Calculated properties

SiHMe3 adsorbed on bare In0.5Ga0.5As(110) (coverage 0.69 per nm², intact) was studied in r2SCAN+rVV10 (remark: the alloy is an ordered stand-in), where its surface preparation energy (distortion to the adsorption geometry) equals 0.03 eV, its deformation energy of the adsorbate equals 0.05 eV, its adsorbate-surface interaction energy relative to the deformed fragments equals -0.76 eV and its nonlocal dispersion component of E_ads equals -0.29 eV.
Within r2SCAN+rVV10, CH₄ on fluorinated MgO(111) whose bridging F density is 13.1 nm⁻² (molecular adsorbate, areal density 1.09 nm⁻²) is found to have a surface preparation energy (distortion to the adsorption geometry) of 0.00 eV, a deformation energy of the adsorbate of 0.00 eV, an adsorbate-surface interaction energy relative to the deformed fragments of -0.10 eV, a nonlocal dispersion component of E_ads of -0.08 eV, a ΔE_ZPE on adsorption of 0.02 eV and a maximum harmonic frequency of the adsorbate of 3147 cm⁻¹.
N₂H₄ on the clean rutile SnO₂(110) surface (molecular adsorbate, areal density 0.78 nm⁻²) was studied in r2SCAN+rVV10, where its surface preparation energy (distortion to the adsorption geometry) equals 0.73 eV, its deformation energy of the adsorbate equals 0.47 eV, its adsorbate-surface interaction energy relative to the deformed fragments equals -3.74 eV, its nonlocal dispersion component of E_ads equals -0.31 eV, its ΔE_ZPE on adsorption equals 0.10 eV and its maximum harmonic frequency of the adsorbate equals 3515 cm⁻¹.
SiH3(NMe2) adsorbed on AlN(0001), with three F for every four top Al atoms (molecular adsorbate, areal density 1.00 nm⁻²) was studied in r2SCAN+rVV10 (remark: the slab has an unscreened polarization field; a bond of the surface opens), where its surface preparation energy (distortion to the adsorption geometry) equals 1.55 eV, its deformation energy of the adsorbate equals 0.63 eV, its adsorbate-surface interaction energy relative to the deformed fragments equals -4.38 eV and its nonlocal dispersion component of E_ads equals -0.45 eV.
Ni(100) with adsorbed CF₂ and no other surface species or termination layer (molecular adsorbate, areal density 1.04 nm⁻²) was studied in r2SCAN+rVV10 (remark: at best metastable, as a reacted form is lower in r2SCAN+rVV10), where its surface preparation energy (distortion to the adsorption geometry) equals 0.08 eV, its deformation energy of the adsorbate equals 0.09 eV, its adsorbate-surface interaction energy relative to the deformed fragments equals -3.04 eV, its nonlocal dispersion component of E_ads equals -0.21 eV, its ΔE_ZPE on adsorption equals 0.06 eV and its maximum harmonic frequency of the adsorbate equals 1047 cm⁻¹.
acetylacetone (enol) adsorbed on GaN(10-10), with one F on each top Ga and one H on each top N (molecular adsorbate, areal density 1.01 nm⁻²) was studied in r2SCAN+rVV10, where its surface preparation energy (distortion to the adsorption geometry) equals 0.08 eV, its deformation energy of the adsorbate equals 0.03 eV, its adsorbate-surface interaction energy relative to the deformed fragments equals -0.99 eV and its nonlocal dispersion component of E_ads equals -0.36 eV.
Within r2SCAN+rVV10, CF₂ on 1 ML H-capped Ge(110) (one H atop each top Ge) (molecular adsorbate, areal density 0.74 nm⁻²) (remark: at best metastable, as a reacted form is lower in r2SCAN+rVV10) is found to have a surface preparation energy (distortion to the adsorption geometry) of 0.50 eV, a deformation energy of the adsorbate of 0.05 eV, an adsorbate-surface interaction energy relative to the deformed fragments of -0.87 eV, a nonlocal dispersion component of E_ads of -0.12 eV, a ΔE_ZPE on adsorption of 0.06 eV and a maximum harmonic frequency of the adsorbate of 1172 cm⁻¹.
SiMe3F adsorbed on bare monoclinic HfO2(-111) (coverage 0.76 per nm², intact) was studied in r2SCAN+rVV10 (remark: at best metastable, as a reacted form is lower in r2SCAN+rVV10), where its surface preparation energy (distortion to the adsorption geometry) equals 0.19 eV, its deformation energy of the adsorbate equals 0.10 eV, its adsorbate-surface interaction energy relative to the deformed fragments equals -1.40 eV and its nonlocal dispersion component of E_ads equals -0.42 eV.